Computed values

1. hexagonal GeC in P6̄m2, no. 187, 2D form, 2 layers: rev-vdW-DF2 (remark: without LO-TO splitting) top zone-centre optical mode 837 cm^-1
2. monoclinic La₃LuO₆ in Cm, no. 8, neutral lanthanum monovacancy (V_La) (site 3 of 3), 30-atom cell, from the pure elements: r2SCAN (remark: doubtful: it includes the strain energy of another functional's geometry) formation energy E_f 12.73 eV